intermetallic Zr₂CuZn₁₆ [R3m]
functional: r2SCAN
mean Bader charge on zirconium atoms: 1.47 e
mean Bader charge on copper atoms: -0.29 e
mean Bader charge on zinc atoms: -0.17 e

intermetallic NiZn₅ [Amm2]
functional: r2SCAN
mean Bader charge on nickel atoms: -0.28 e
mean Bader charge on zinc atoms: 0.06 e

FeTeS [Pmn21]
functional: r2SCAN
mean Bader charge on iron atoms: 0.53 e
mean Bader charge on tellurium atoms: 0.14 e
mean Bader charge on sulfur atoms: -0.67 e

intermetallic LaNiPdZn [R3m]
functional: r2SCAN
mean Bader charge on lanthanum atoms: 1.46 e
mean Bader charge on nickel atoms: -0.56 e
mean Bader charge on palladium atoms: -0.93 e
mean Bader charge on zinc atoms: 0.03 e

Y₃Cu₄P₄O₂ [I4/mmm]
functional: r2SCAN
mean Bader charge on yttrium atoms: 2.02 e
mean Bader charge on copper atoms: 0.18 e
mean Bader charge on phosphorus atoms: -0.99 e
mean Bader charge on oxygen atoms: -1.41 e

strontium calcium rhodium phosphide SrCaRhP [Amm2]
functional: r2SCAN
mean Bader charge on strontium atoms: 1.29 e
mean Bader charge on calcium atoms: 1.36 e
mean Bader charge on rhodium atoms: -1.24 e
mean Bader charge on phosphorus atoms: -1.41 e

C20H14Cl2 [P21/c]
functional: r²SCAN+rVV10
mean Bader charge on carbon atoms: -0.01 e
mean Bader charge on hydrogen atoms: 0.05 e
mean Bader charge on chlorine atoms: -0.27 e

silver bismuth chromium oxide AgBiCr₂O₈ [I4̄]
functional: r2SCAN
mean Bader charge on silver atoms: 0.89 e
mean Bader charge on bismuth atoms: 2.17 e
mean Bader charge on chromium atoms: 2.20 e
mean Bader charge on oxygen atoms: -0.93 e

rubidium chromium fluoride Rb₂CrF₆ [Fm3̄m]
functional: r²SCAN+U
mean Bader charge on rubidium atoms: 0.93 e
mean Bader charge on chromium atoms: 2.31 e
mean Bader charge on fluorine atoms: -0.69 e

AgSb2TeS3 [R-3m]
functional: r²SCAN+rVV10
mean Bader charge on silver atoms: 0.42 e
mean Bader charge on antimony atoms: 1.17 e
mean Bader charge on tellurium atoms: -0.27 e
mean Bader charge on sulfur atoms: -0.83 e

Pd8InSe2 [Cm]
functional: r2SCAN
mean Bader charge on palladium atoms: -0.08 e
mean Bader charge on indium atoms: 0.81 e
mean Bader charge on selenium atoms: -0.09 e

Fe₅O₄F₈ [Cmmm]
functional: r²SCAN+U
mean Bader charge on iron atoms: 2.07 e
mean Bader charge on oxygen atoms: -1.10 e
mean Bader charge on fluorine atoms: -0.74 e

potassium gold antimonide K₅AuSb₂ [R3̄m]
functional: r²SCAN+rVV10
mean Bader charge on potassium atoms: 0.73 e
mean Bader charge on gold atoms: -0.91 e
mean Bader charge on antimony atoms: -1.37 e

Zn2MnWO6 [P21/c]
functional: r²SCAN+U
mean Bader charge on zinc atoms: 1.37 e
mean Bader charge on manganese atoms: 1.59 e
mean Bader charge on tungsten atoms: 3.20 e
mean Bader charge on oxygen atoms: -1.26 e

La₅P₄Te [Immm]
functional: r²SCAN+rVV10
mean Bader charge on lanthanum atoms: 1.67 e
mean Bader charge on phosphorus atoms: -1.77 e
mean Bader charge on tellurium atoms: -1.29 e

TlRe₃Se₄Cl₂ [P1̄]
functional: r²SCAN+rVV10
mean Bader charge on thallium atoms: 0.73 e
mean Bader charge on rhenium atoms: 0.80 e
mean Bader charge on selenium atoms: -0.48 e
mean Bader charge on chlorine atoms: -0.61 e

gold titanium telluride Au₂TiTe₃ [C2/m]
functional: r²SCAN+rVV10
mean Bader charge on gold atoms: -0.34 e
mean Bader charge on titanium atoms: 1.51 e
mean Bader charge on tellurium atoms: -0.28 e

Sr₂MnS₂F₂ [P4̄m2]
functional: r2SCAN
mean Bader charge on strontium atoms: 1.63 e
mean Bader charge on manganese atoms: 1.15 e
mean Bader charge on sulfur atoms: -1.35 e
mean Bader charge on fluorine atoms: -0.86 e

K₃IBr₂ [P3̄m1]
functional: r²SCAN+rVV10
mean Bader charge on potassium atoms: 0.83 e
mean Bader charge on iodine atoms: -0.82 e
mean Bader charge on bromine atoms: -0.84 e

ScRhSb [F-43m]
functional: r2SCAN
mean Bader charge on scandium atoms: 1.61 e
mean Bader charge on rhodium atoms: -1.28 e
mean Bader charge on antimony atoms: -0.33 e

cubic antiperovskite Sr₃PbO
functional: r²SCAN+rVV10
mean Bader charge on strontium atoms: 1.33 e
mean Bader charge on lead atoms: -2.44 e
mean Bader charge on oxygen atoms: -1.56 e

lanthanum nickel oxide LaNiO₂ [P4/mmm]
functional: r²SCAN+U
mean Bader charge on lanthanum atoms: 2.04 e
mean Bader charge on nickel atoms: 0.65 e
mean Bader charge on oxygen atoms: -1.35 e

intermetallic MoNi₄Pt₃ [I4/mmm]
functional: r2SCAN
mean Bader charge on molybdenum atoms: 0.96 e
mean Bader charge on nickel atoms: 0.18 e
mean Bader charge on platinum atoms: -0.57 e

intermetallic MnFePt₂ [Cmmm]
functional: r2SCAN
mean Bader charge on manganese atoms: 0.96 e
mean Bader charge on iron atoms: 0.80 e
mean Bader charge on platinum atoms: -0.88 e